Computed values

dissociation of adsorbed CHOH into adsorbed HCO and H on Ru(10-15) / harmonic transition-state theory on RPBE//rev-vdW-DF2 / 200 °C forward rate constant, log10(k/s⁻¹) 6.2 / 300 °C forward rate constant, log10(k/s⁻¹) 7.4 / 400 °C forward rate constant, log10(k/s⁻¹) 8.2 / log10 of the reverse rate coefficient in s⁻¹ per surface site at 300 °C, for unit coverages of the reacting species 2.1
dissociation of adsorbed CH2CHCCH into adsorbed CH2CHCC and H on Mo(321) / harmonic transition-state theory on rev-vdW-DF2 (remark: this method missed its lab check on barriers) / 200 °C forward rate constant, log10(k/s⁻¹) 5.1 / 300 °C forward rate constant, log10(k/s⁻¹) 6.6 / 400 °C forward rate constant, log10(k/s⁻¹) 7.6 / log10 of the reverse rate coefficient in s⁻¹ per surface site at 300 °C, for unit coverages of the reacting species 4.6 / log10 of the reactive sticking coefficient at 300 °C 0.0
the reaction Rh(acac)(cod)* → Rh(CH3C(O)CHC(CH2)O)(cod)* + H* on Rh(111), acac: acetylacetonate, cod: 1,5-cyclooctadiene / harmonic transition-state theory on r2SCAN+rVV10//rev-vdW-DF2 (remark: the same calculation in rev-vdW-DF2 missed its lab check on barriers; the slab's lower magnetic state isn't used) / 200 °C forward rate constant, log10(k/s⁻¹) 10.1 / 300 °C forward rate constant, log10(k/s⁻¹) 10.6 / 400 °C forward rate constant, log10(k/s⁻¹) 11.0 / log10 of the reverse rate coefficient in s⁻¹ per surface site at 300 °C, for unit coverages of the reacting species 6.1 / log10 of the reactive sticking coefficient at 300 °C 0.0